Q: What does HSE06 hybrid DFT give for CaGa₂PdSi (C2)?
A: The calculated band gap is 0.0 eV.

Q: What does HSE03 give for the Ir₃Pt(112̄0) surface (R3̄m) (6.8 Å film)?
A: The calculated band gap is 0.0 eV.

Task: estimate the r2SCAN meta-GGA result for Al₂As₃In₃NSb (Cm).
Answer: calculated band gap 0.0 eV

Q: What does HSE06 hybrid DFT give for the In₂MgSe₄(101) surface (I4̄2m) (5.2 Å film)?
A: The calculated band gap is 2.3 eV.

Q: What does HSE03 give for the BrCaI₂K(010) surface (P2₁/m) (9.1 Å film)?
A: The calculated band gap is 4.5 eV.

Q: What does DFT (PBEsol) give for AsS₂Sc₄ (Cmcm)?
A: The calculated band gap is 0.0 eV.

Q: What does HISS give for the CuF₆NiSr(100) surface (C2) (10.8 Å film)?
A: The calculated band gap is 5.7 eV.

Q: What does HSE06 hybrid DFT give for Ba3Ti2O7 (I4/mmm)?
A: The calculated band gap is 3.4 eV.

Task: estimate the HSEsol result for the AgBaGa₃(100) surface (I4mm) (9.0 Å film).
Answer: calculated band gap 0.0 eV

Task: estimate the HSE06+D3(BJ) result for Nb₂Se (P4/nmm).
Answer: calculated band gap 0.0 eV

Q: What does vdW-DF-C09 give for Ag₂GeMgO₄ (I4̄)?
A: The calculated band gap is 0.2 eV.

Q: What does HSEsol give for Ta7Cr6 (R-3m)?
A: The calculated band gap is 0.0 eV.